Computed values

With RPBE, we obtain for a dangling bond of N3≡Ga• type near the Al0.25Ga0.75N(0001)/Al2O3 interface (0.9 Å into the Al0.25Ga0.75N from interface 1, the Ga face, (0001), of Al0.25Ga0.75N against Al2O3, total charge 0, reaction: Ga• + HCl → Ga-Cl + H) (remark: one path at one site in one model; not checked against measurements) a reaction energy from separated reactants to separated products of 2.47 eV.
With RPBE, we obtain for Si_2O≡Si dangling bond near the Si(001)/HfSiO4 interface (0.6 Å into the Si from interface 2, the lower (001) face of Si against HfSiO4, total charge 0, reaction: Si• + HCl → Si-Cl + H) (remark: one path at one site in one model; an end point may not be fully relaxed; not checked against measurements) a reaction energy from separated reactants to separated products of 1.57 eV.